Computed values

## In4N3P (Cm)
GGA-PBEsol results
modulus of rigidity (Hill average): 39.72 GPa
Young's modulus (Voigt–Reuss–Hill average): 105.9 GPa
Poisson's ratio (Voigt–Reuss–Hill average): 0.333
empirical-model Hv: 5.997 GPa
longitudinal sound velocity v_l (polycrystalline): 5.035 km s⁻¹
v_t (polycrystal): 2.521 km s⁻¹